Computed values

At the vdW-DF-cx level, CaNi₄Ga₃ (#166) shows a density of states within about 0.2 eV of the Fermi level of 0.547 states/eV per atom.
At the AM05 level, Si₂CGe (#26) (-1% (100) biaxial strain) shows a density of states within about 0.2 eV of the Fermi level of 0.072 states/eV per atom, an energy relative to the unstrained cell of 2.575 meV/atom and a mean in-plane stress, positive in tension of -2.933 GPa.
According to LDA, Nb₇Co (#200) has a density of states within about 0.2 eV of the Fermi level of 1.213 states/eV per atom.
According to LDA, Cr₃Ge (#225) ((111) biaxial strain, ε∥ = +1%, ε⊥ = 0) has a density of states within about 0.2 eV of the Fermi level of 1.060 states/eV per atom, a mean Fermi velocity of 2.752 10⁵ m/s, a largest spin moment on one atom of 0.000 μB and a spin polarisation near the Fermi level of -76.33 %.
At the OFR2 level, TaPtS₂Se₂ (#10) (4 GPa) shows a density of states within about 0.2 eV of the Fermi level of 0.548 states/eV per atom.
According to PBEsol, PtPdSb₄ (#123) has a density of states within about 0.2 eV of the Fermi level of 0.303 states/eV per atom.
According to r2SCAN+SOC, Ta₃MoN₂ (#156) has a density of states within about 0.2 eV of the Fermi level of 0.498 states/eV per atom.
At the LDA level, Rh₈CuNi (#123) (4 GPa) shows a density of states within about 0.2 eV of the Fermi level of 1.370 states/eV per atom.
At the vdW-DF-cx level, Co₂Ag (#139) shows a density of states within about 0.2 eV of the Fermi level of 0.815 states/eV per atom, a mean Fermi velocity of 3.624 10⁵ m/s, a spin polarisation near the Fermi level of -61.63 % and a largest spin moment on one atom of 1.602 μB.
At the r2SCAN+D3(BJ) level, ordered Au₂Te₀.₅Se₂.₅ (#87) shows a density of states within about 0.2 eV of the Fermi level of 0.406 states/eV per atom.
According to r2SCAN, TaSbRh₆ (#123) has a density of states within about 0.2 eV of the Fermi level of 0.564 states/eV per atom.
At the r2SCAN level, Ta8Ge (I4/mmm) (on the lattice of Ta8Sn) shows a density of states within about 0.2 eV of the Fermi level of 0.897 states/eV per atom.
At the r2SCAN+SOC level, Pt₃Al₅ (#65) (in the Pt₃Cu₅ lattice) shows a density of states within about 0.2 eV of the Fermi level of 0.211 states/eV per atom.
At the BLYP level, Sc₄AgNi₂Li (#166) shows a density of states within about 0.2 eV of the Fermi level of 0.753 states/eV per atom.
According to r2SCAN, ScSbRu₂O₆ (#12) has a density of states within about 0.2 eV of the Fermi level of 0.557 states/eV per atom.
At the PBEsol level, CuPtOCl₂ (#15) (in the PdPtOCl₂ lattice) shows a density of states within about 0.2 eV of the Fermi level of 0.597 states/eV per atom.